## TiNiB4 (space group Cmmm)
PET-OMat-S (machine-learned potential) results
volume: 8 Å³ per atom